3C-SiC (F-43m), interstitial F, charge +1 by PBEsol (partly with r2SCAN force constants) + T-matrix (remark: not checked against measurements; the defect's scattering is probably a little low; a charged defect's resonance can depend on the cell's size; from a small supercell, whose images affect the defect strongly; rough, as an atom is too loosely held to be harmonic) => lowest resonance frequency in phonon scattering from the phase shifts, including broad resonances 2.8 THz
diamond (carbon), Al at an interstitial site, charge state +2, 1 unpaired electron by HSE06 (partly with r2SCAN force constants) + T-matrix (remark: not checked against measurements; leaves out scattering by the defect's spin or reorientation; from a small supercell, whose images affect the defect strongly) => lowest resonance frequency in phonon scattering from the phase shifts, including broad resonances 10 THz
α-Al2O3 (R-3c), Fe on Al's site, charge +2, 3 unpaired electrons by HSE06 (partly with r2SCAN force constants) + T-matrix (remark: not checked against measurements; the defect's scattering is probably a little low; a charged defect's resonance can depend on the cell's size; leaves out scattering by the defect's spin or reorientation) => lowest resonance frequency in phonon scattering from the phase shifts, including broad resonances 10 THz
cubic BAs (F-43m), interstitial Na, charge +1 by r2SCAN + T-matrix (remark: not checked against measurements) => lowest resonance frequency in phonon scattering from the phase shifts, including broad resonances 7.9 THz
rhombohedral IGZO (R3m), La on the In site, ordered host, defect in charge state 0 by r2SCAN + T-matrix (remark: not checked against measurements; the real, disordered material conducts heat much less well) => lowest resonance frequency in phonon scattering from the phase shifts, including broad resonances 1.6 THz
germanium-I, B at an interstitial site, charge state +1 by PBEsol (partly with r2SCAN force constants) + T-matrix (remark: not checked against measurements; from a small supercell, whose images affect the defect strongly; the host's gap nearly or wholly closes in this functional; the force constants are rough) => lowest resonance frequency in phonon scattering from the phase shifts, including broad resonances 3.2 THz
c-elemental silicon, N at an interstitial site, charge state +1 by HSE06 (partly with r2SCAN force constants) + T-matrix (remark: not checked against measurements; from a small supercell, whose images affect the defect strongly) => lowest resonance frequency in phonon scattering from the phase shifts, including broad resonances 2.4 THz
cubic boron nitride (F4̄3m), As on the B site, charge state q = 0 by HSE06 (partly with r2SCAN force constants) + T-matrix (remark: not checked against measurements; from a small supercell, whose images affect the defect strongly) => lowest resonance frequency in phonon scattering from the phase shifts, including broad resonances 7.0 THz